Na2ZnPbO4 in C222_1 | MACE-MPA-0+D3(BJ) (machine-learned potential) | wavenumber of the lowest-lying optical phonon at the Brillouin zone centre (negative if imaginary) 40.08 cm^-1
Pb2SSe, freestanding sheet | GGA-PBEsol (remark: doubtful) | wavenumber of the lowest-lying optical phonon at the Brillouin zone centre (negative if imaginary) 21.27 cm^-1